{"formula": "C16H14Cl2N4OZn", "sg": "P-1, No. 2", "xc": "r2SCAN+rVV10", "nearest-neighbour C–H distance [Å]": 1.07, "smallest carbon–carbon separation d_min [Å]": 1.20, "nearest-neighbour C–N distance [Å]": 1.34, "nearest-neighbour C–O distance [Å]": 1.36, "nearest-neighbour Zn–N distance [Å]": 2.04, "nearest-neighbour Zn–Cl distance [Å]": 2.21}
{"formula": "KBeSbSe3", "sg": "P21/m, No. 11", "xc": "r2SCAN+rVV10", "nearest-neighbour Be–Se distance [Å]": 2.25, "nearest-neighbour Sb–Se distance [Å]": 2.59, "nearest-neighbour K–Se distance [Å]": 3.29}
{"formula": "Sc6UO12", "sg": "R-3, No. 148", "xc": "r²SCAN", "nearest-neighbour Sc–O distance [Å]": 2.07, "nearest-neighbour U–O distance [Å]": 2.07}
{"formula": "KLa(SO4)2·H2O", "sg": "P3221, No. 154", "xc": "r²SCAN", "nearest-neighbour H–O distance [Å]": 0.97, "nearest-neighbour S–O distance [Å]": 1.47, "nearest-neighbour La–O distance [Å]": 2.54, "nearest-neighbour K–O distance [Å]": 2.57}
{"formula": "YbCmS3", "sg": "Cmcm", "xc": "r²SCAN", "nearest-neighbour Yb–S distance [Å]": 2.63, "nearest-neighbour distance d(Cm–S) [Å]": 2.76}
{"formula": "PbRuF7", "sg": "P-1, No. 2", "xc": "r2SCAN+rVV10", "nearest-neighbour Ru–F distance [Å]": 1.86, "nearest-neighbour Pb–F distance [Å]": 2.29}
{"formula": "Ta3Fe8Pt", "sg": "R3m, No. 160", "xc": "r²SCAN", "smallest iron–iron separation d_min [Å]": 2.38, "nearest-neighbour Ta–Fe distance [Å]": 2.76, "nearest-neighbour Fe–Pt distance [Å]": 2.81}
{"formula": "Ru2MnGe", "sg": "P4/mmm", "xc": "r²SCAN", "nearest-neighbour Ru–Ge distance [Å]": 2.59, "nearest-neighbour Ru–Mn distance [Å]": 2.59}
{"formula": "Ba5AsI5", "sg": "C2/m, No. 12", "xc": "r2SCAN+rVV10", "nearest-neighbour Ba–As distance [Å]": 3.16, "nearest-neighbour Ba–I distance [Å]": 3.43}
{"formula": "Zr3Ta", "sg": "Cmcm, No. 63", "xc": "r²SCAN", "nearest-neighbour Zr–Ta distance [Å]": 2.98, "smallest zirconium–zirconium separation d_min [Å]": 2.99}
{"formula": "AgSbP2S6", "sg": "P-1", "xc": "r2SCAN+rVV10", "nearest-neighbour P–S distance [Å]": 1.98, "nearest-neighbour Ag–S distance [Å]": 2.52, "nearest-neighbour Sb–S distance [Å]": 2.61}
{"formula": "La2AuZn4Al3", "sg": "P-4m2, No. 115", "xc": "r²SCAN", "nearest-neighbour Zn–Al distance [Å]": 2.51, "nearest-neighbour Au–Zn distance [Å]": 2.61, "nearest-neighbour La–Al distance [Å]": 3.31}
{"formula": "La2Fe3Ni", "sg": "R-3m, No. 166", "xc": "r²SCAN", "smallest iron–iron separation d_min [Å]": 2.60, "nearest-neighbour Fe–Ni distance [Å]": 2.73, "nearest-neighbour La–Ni distance [Å]": 3.06}
{"formula": "La4Bi2N2Se", "sg": "C2/m", "xc": "r2SCAN+rVV10", "nearest-neighbour La–N distance [Å]": 2.25, "nearest-neighbour La–Se distance [Å]": 3.03, "smallest bismuth–bismuth separation d_min [Å]": 3.11}
{"formula": "SrCa2YSe4", "sg": "P2/m", "xc": "r2SCAN+rVV10", "nearest-neighbour Ca–Se distance [Å]": 2.91, "nearest-neighbour Y–Se distance [Å]": 2.92, "nearest-neighbour Sr–Se distance [Å]": 3.02}
{"formula": "CaWBO5", "sg": "C2/c, No. 15", "xc": "r2SCAN+U", "nearest-neighbour B–O distance [Å]": 1.49, "nearest-neighbour W–O distance [Å]": 1.90, "nearest-neighbour Ca–O distance [Å]": 2.23}